Compound  Symmetry  Case  Functional  DOS within ~0.4 eV of E_F [states/eV per atom]
Sc4Sb3Te  Cmmm  neutral B interstitial, 32-atom cell  GGA-PBEsol  0.391
TaTi8W27  P3m1, trigonal  -  r²SCAN  0.714
Rh4SbSn3Sr2  C222, orthorhombic  Pb_Sn (5-fold site), substitution level 1/9  GGA-PBEsol  0.559
Ca2Ni3AlSi4  P-4m2  -  HISS  0.284
AuGeNa  Imm2, orthorhombic  V_Au^0, supercell size: 24 atoms  r²SCAN  0.275
C15 Co2Zr  -  Ta_Zr, substitution level 1/8  GGA-PBEsol  1.285
YC  C2/m  neutral H interstitial, 24-atom cell  HSE  0.384
ordered AlAs0.5Sb0.5  Cm, monoclinic  Bi_Sb (site 1 of 3), substitution level 1/8  r²SCAN  0.281
IrMg3Pt2Y3  P31m, trigonal  -  r2SCAN+rVV10  0.636
AgNi6S8  R-3, rhombohedral  -  r2SCAN+rVV10  0.530
PdSr6Zn  P-31c, trigonal  Co_Pd, substitution level 1/4  r²SCAN  0.898
PSc2Se  R-3m, rhombohedral  -  r2SCAN+D3(BJ)  0.384